First-principles data

Crystal; Space group; Theory; Remark; Result
ordered Mg₀.₂Zn₀.₈O; R3m; PBEsol; -; "hole effective mass (harmonic mean over directions) 0.546 m0; Voigt–Reuss–Hill shear modulus 40.69 GPa; VRH Young's modulus 111.3 GPa; C11 214.8 GPa; C12 112.4 GPa"
ordered Mg₀.₂₅Zn₀.₂₅Cd₀.₅Te₀.₅Se₀.₅; Cm; PBEsol+D3(BJ); -; hole effective mass (harmonic mean over directions) 0.203 m0
K₂TeBr₄I₂; C2/m; r2SCAN; -; hole effective mass (harmonic mean over directions) 1.260 m0
Ba4Sr2Se3Te3; P-1; r2SCAN; -; "hole effective mass (harmonic mean over directions) 0.489 m0; highest Gamma-point phonon wavenumber of the calculated cell 131.7 1/cm; mixing enthalpy with respect to R3̄m Ba₂SeTe and R3̄m Sr₂SeTe 12.74 meV atom⁻¹"
InMgAgS₃; Cm; optB88-vdW+U; doubtful; hole effective mass (harmonic mean over directions) 1.124 m0
BiIn₂AgI₆; R3; PBEsol; -; "hole effective mass (harmonic mean over directions) 1.006 m0; Voigt–Reuss–Hill shear modulus 3.84 GPa; VRH Young's modulus 10.88 GPa; C11 28.39 GPa; C12 22.77 GPa"
Bi₃ScSe₄Cl₄; Cm; HSE06+D3(BJ); -; "hole effective mass (harmonic mean over directions) 1.394 m0; mixing enthalpy with respect to P63mc BiSeCl and P63mc ScSeCl -8.747 meV atom⁻¹"
Rb5HBr3F; Cm; r2SCAN; -; hole effective mass (harmonic mean over directions) 7.647 m0
In₂LiAsS₂; I4̄m2; GAM; -; hole effective mass (harmonic mean over directions) 0.311 m0
ordered ZnSe₀.₂₅Te₀.₇₅; R3m; rSCAN; -; hole effective mass (harmonic mean over directions) 0.240 m0
Hf3SeS4Te; P1; rVV10; -; "hole effective mass (harmonic mean over directions) 0.423 m0; Voigt–Reuss–Hill shear modulus 21.34 GPa; VRH Young's modulus 52.71 GPa; highest Gamma-point phonon wavenumber of the calculated cell 301.2 1/cm; mixing enthalpy with respect to R3 Hf₃Se₅Te and R3 Hf₃S₅Te 0.262 meV atom⁻¹; Voigt-Reuss-Hill Poisson ratio ν_VRH 0.235"
Ag2AlGaSSe3; P1; r2SCAN; -; hole effective mass (harmonic mean over directions) 0.463 m0
ordered Sr₀.₅Ba₀.₅O₂; C2/m; r2SCAN+D3(BJ)-ATM; -; hole effective mass (harmonic mean over directions) 2.955 m0
K6B2Sb3As; P1; r2SCAN; -; "hole effective mass (harmonic mean over directions) 0.793 m0; highest Gamma-point phonon wavenumber of the calculated cell 931.9 1/cm"
Al₂Mg₂S₃Te₂; P3̄m1; r2SCAN+D3(BJ); -; hole effective mass (harmonic mean over directions) 0.371 m0
ordered Zn₀.₅Hg₀.₅Se₀.₅S₀.₂₅Te₀.₂₅; Pm; HSE06; -; "hole effective mass (harmonic mean over directions) 0.196 m0; mixing enthalpy with respect to Pm Hg₄Se₂STe and Pm Zn₄Se₂STe 6.644 meV atom⁻¹"